{"formula": "monoclinic NaTlW2O8", "sg": "P2/c, No. 13", "xc": "DFT (r2SCAN)", "energy offset between the first and second valence bands [eV]": 0.05}
{"formula": "orthorhombic YMoB4", "sg": "Pbam, No. 55", "xc": "DFT (r2SCAN)", "energy offset between the first and second valence bands [eV]": 0.00}
{"formula": "Cs2LiPS4", "sg": "P-1", "xc": "r²SCAN+rVV10", "energy offset between the first and second valence bands [eV]": 0.01}
{"formula": "Tl5Br4Cl", "sg": "Immm", "xc": "r²SCAN+rVV10", "energy offset between the first and second valence bands [eV]": 0.15}
{"formula": "rhombohedral Tl4La3YS8", "sg": "R-3m, No. 166", "xc": "r²SCAN+rVV10", "energy offset between the first and second valence bands [eV]": 0.38}
{"formula": "monoclinic K3Ho2ScO6", "sg": "C2/m, No. 12", "xc": "DFT (r2SCAN)", "energy offset between the first and second valence bands [eV]": 0.00}
{"formula": "orthorhombic Rb3VO2S2", "sg": "Fmm2, No. 42", "xc": "r²SCAN+rVV10", "energy offset between the first and second valence bands [eV]": 0.19}
{"formula": "orthorhombic NaTi2N3", "sg": "Cmcm, No. 63", "xc": "DFT (r2SCAN)", "energy offset between the first and second valence bands [eV]": 0.56}
{"formula": "CsAuI2Br2", "sg": "P21/c", "xc": "r²SCAN+rVV10", "energy offset between the first and second valence bands [eV]": 0.00}
{"formula": "tetragonal BaPd2S3", "sg": "P41212, No. 92", "xc": "DFT (r2SCAN)", "energy offset between the first and second valence bands [eV]": 0.05}
{"formula": "Rb2Na4Be2O5", "sg": "P42/mnm", "xc": "DFT (r2SCAN)", "energy offset between the first and second valence bands [eV]": 0.00}
{"formula": "rhombohedral Cs3PbIn3Br8", "sg": "R-3m, No. 166", "xc": "r²SCAN+rVV10", "energy offset between the first and second valence bands [eV]": 0.04}
{"formula": "monoclinic In3AsP2", "sg": "Cc, No. 9", "xc": "r²SCAN+rVV10", "energy offset between the first and second valence bands [eV]": 0.00}
{"formula": "trigonal AcPtBr", "sg": "P-3m1, No. 164", "xc": "r²SCAN+rVV10", "energy offset between the first and second valence bands [eV]": 0.71}
{"formula": "orthorhombic calcium bismuth titanate", "sg": "Cmc21, No. 36", "xc": "DFT (r2SCAN)", "energy offset between the first and second valence bands [eV]": 0.00}
{"formula": "rhombohedral Bi2GeTe4", "sg": "R-3m, No. 166", "xc": "r²SCAN+rVV10", "energy offset between the first and second valence bands [eV]": 0.38}
{"formula": "monoclinic K2Mg2O3", "sg": "P21/c, No. 14", "xc": "DFT (r2SCAN)", "energy offset between the first and second valence bands [eV]": 0.00}
{"formula": "double perovskite barium lutetium tantalate", "xc": "DFT (r2SCAN)", "energy offset between the first and second valence bands [eV]": 0.00}
{"formula": "orthorhombic ScNbIr2Bi2", "sg": "Pmn21, No. 31", "xc": "DFT (r2SCAN)", "energy offset between the first and second valence bands [eV]": 0.27}
{"formula": "triclinic C7H7IN2O3", "sg": "P-1, No. 2", "xc": "r²SCAN+rVV10", "energy offset between the first and second valence bands [eV]": 0.14}
{"formula": "monoclinic strontium aluminosilicate", "sg": "P21/c, No. 14", "xc": "DFT (r2SCAN)", "energy offset between the first and second valence bands [eV]": 0.00}
{"formula": "cubic ZnTa4S8", "sg": "F-43m, No. 216", "xc": "DFT (r2SCAN)", "energy offset between the first and second valence bands [eV]": 0.00}
{"formula": "orthorhombic Ca2Sb2O5", "sg": "Pnma, No. 62", "xc": "DFT (r2SCAN)", "energy offset between the first and second valence bands [eV]": 0.00}
{"formula": "rhombohedral BiAlO3", "xc": "DFT (r2SCAN)", "energy offset between the first and second valence bands [eV]": 0.26}